- AuLiS2 in C2/m, no. 12: HSE06 (remark: doubtful: two programs disagree under PBEsol) unit-cell edge length a 7.640 Å, minimum atomic pair distance r_min 2.352 Å
- Zr2CuZn6 in P-3m1: r²SCAN unit-cell edge length a 5.424 Å, lattice constant c 5.526 Å, ρ_calc 7.528 g/cm^3, average nearest-neighbor distance 2.546 Å, minimum atomic pair distance r_min 2.442 Å